Simulation summary

At the r²SCAN+rVV10 level, an Al atom (in CH3Al; bonded to C, and to 3 Si and 3 Co of the surface) of reacted AlMe3 (split into CH3Al (on Co and Si) and 2 × CH3 (on Si)) on bare CoSi2(111), ending in a Si-Co-Si trilayer (coverage 0.91 per nm²) (remark: other products may be lower) shows a d_Al-C of 1.96 Å, an Al(adsorbate)-Si(surface) bond distance of 2.55 Å, a closest Al–Co contact distance to the surface of 2.73 Å, a longest Al–Co bond length to the surface of 2.74 Å and a height along the surface normal, measured from the adsorbate-free slab's topmost heavy atom of 1.2 Å.